We ran rev-vdW-DF2 on the surface reaction RuF2_ads + H_ads → RuF_ads + HF_ads on Al-terminated RuAl(100) (remark: this method missed its lab check; only an estimate, as no saddle converged) and found that its transition-state energy relative to the separately adsorbed reactants is 1.59 eV. When the reaction Al(CH3)3Br* + TiBr3* → Al(CH3)2Br* + Ti(CH3)Br3* on Al-terminated γ-TiAl(110) is calculated with r²SCAN+rVV10//rev-vdW-DF2 (remark: the same calculation in rev-vdW-DF2 missed its lab check; the energy of spin polarization is rev-vdW-DF2's; the barrier may be too low, as DFT didn't follow the whole path; only an estimate, as no saddle converged; the slab's lower magnetic state isn't used), the transition-state energy relative to the separately adsorbed reactants is 0.04 eV. We ran rev-vdW-DF2 on the reaction CH2C(O)CHC(C)O* + O* → CHC(O)CHC(C)O* + OH* on the Rh(211) surface (remark: this method missed its lab check) and found that its transition-state energy relative to the separately adsorbed reactants is 1.75 eV. When the reaction Mo(PhEt)* + O* → Mo* + cyclo[C(CH2CH3)(O)CHCHCHCHCH]* on Mo(110) (PhEt: ethylbenzene) is calculated with optB88-vdW//rev-vdW-DF2 (remark: the same calculation in rev-vdW-DF2 missed its lab check; the saddle is only one stage's, and another may be higher; the barrier may be far too high, as the path may not begin at the reactant's lowest pose; DFT didn't follow the whole path), the transition-state energy relative to the separately adsorbed reactants is 2.85 eV. When the reaction Si3H8* + Cl* → SiH3SiH2SiH2* + HCl* on Ni/Si-terminated NiSi(010) (axes b < a < c) is calculated with optB88-vdW//rev-vdW-DF2 (remark: the same calculation in rev-vdW-DF2 missed its lab check; an adsorbate has partly split), the transition-state energy relative to the separately adsorbed reactants is 1.33 eV. We ran RPBE//rev-vdW-DF2 on the reaction WBr5* + Zn* → WBr4* + ZnBr* on the W(110) surface (remark: only an estimate, as no saddle converged) and found that its transition-state energy relative to the separately adsorbed reactants is 0.27 eV. When the reaction CH2C(C)C* + O* → CHC(C)C* + OH* on Ru(10-15) is calculated with r²SCAN+rVV10//rev-vdW-DF2 (remark: the same calculation in rev-vdW-DF2 missed its lab check), the transition-state energy relative to the separately adsorbed reactants is 2.17 eV. We ran optB88-vdW//rev-vdW-DF2 on the reaction TaCl5* + SiI3* → TaCl4* + SiClI3* on Si-terminated TaSi2(10-12) (remark: the same calculation in rev-vdW-DF2 missed its lab check; further bonds break past the saddle; the top lies below the separated reactants or products) and found that its transition-state energy relative to the separately adsorbed reactants is 0.84 eV.